First-principles data

According to transition-state theory on rev-vdW-DF2//r2SCAN+rVV10, the reaction SiH3CH3(g) → SiH2CH3* + H* (dissociative adsorption) at the two atoms of one dimer (bare Si and bare Si) on clean silicon (001) 2×1 surface under an equibiaxial in-plane strain of −3.0% (2.22 nm² surface cell) (remark: r2SCAN+rVV10 missed its lab check on barriers) has a log10 of the reaction rate per free site in s⁻¹ from the gas at 1 Torr and 400 °C of 2.4, a log10 of the reaction rate per free site in s⁻¹ from the gas at 1 Torr and 600 °C of 2.4, a log10 of the reaction rate per free site in s⁻¹ from the gas at 1 Torr and 800 °C of 2.4, a log10 of the reaction rate per free site in s⁻¹ from the gas at 1 Torr and 1000 °C of 2.4, a log10 of the rate constant in s⁻¹ from the adsorbed state at 400 °C of 9.5 and a log10 of the rate constant in s⁻¹ from the adsorbed state at 600 °C of 10.2.
At the transition-state theory on RPBE//r2SCAN+rVV10 level, the reaction N2(g) → N2* (addition to dangling bonds; one N atom bonds to each site) at two neighbouring top atoms (bare Si and bare Si) on otherwise H-covered 4H-SiC(0001) (0.98 nm² surface cell) (remark: r2SCAN+rVV10 missed its lab check on barriers; a spin crossing wasn't calculated; its electronic state is in doubt) shows a log10 of the reaction rate per free site in s⁻¹ from the gas at 1 Torr and 1100 °C of 2.6, a log10 of the reaction rate per free site in s⁻¹ from the gas at 1 Torr and 1350 °C of 2.8 and a log10 of the reaction rate per free site in s⁻¹ from the gas at 1 Torr and 1600 °C of 3.0.
According to transition-state theory on r2SCAN+rVV10, the reaction NH3(g) → NH2* + H* (dissociative adsorption; NH2 goes to the Si atom and H to the Ge atom) at the two atoms of one dimer (bare Si and bare Ge) on otherwise H-covered Si(001) with a (2×1) reconstruction (2.36 nm² surface cell) (remark: this method missed its lab check on barriers) has a log10 of the reaction rate per free site in s⁻¹ from the gas at 1 Torr and 800 °C of 4.9, a log10 of the reaction rate per free site in s⁻¹ from the gas at 1 Torr and 1000 °C of 4.5, a log10 of the rate constant in s⁻¹ from the adsorbed state at 400 °C of 6.8, a log10 of the rate constant in s⁻¹ from the adsorbed state at 600 °C of 8.2, a log10 of the rate constant in s⁻¹ from the adsorbed state at 800 °C of 9.1 and a log10 of the rate constant in s⁻¹ from the adsorbed state at 1000 °C of 9.7.
At the transition-state theory on HSE06-D3(BJ)//r2SCAN+rVV10 level, the etch step H(g) → H (on its neighbour Ge), with none of the surface's bonds parted (the first reaction of H• near the Ge-Ge back bond of (*Ge)3GeCl) on Ge(111) capped by a monolayer of Cl, one on each topmost Ge (1.25 nm² surface cell) (remark: this method missed its lab check on barriers; a lower path may exist; another bond may react more easily; semilocal DFT tends to lower or remove radicals' barriers; the saddle may be that of another motion) shows a log10 of the reaction rate per free site (s⁻¹) from the gas at 1 Torr and 25 °C of 2.4, a log10 of the reaction rate per free site (s⁻¹) from the gas at 1 Torr and 250 °C of 3.6 and a log10 of the reaction rate per free site (s⁻¹) from the gas at 1 Torr and 600 °C of 4.3.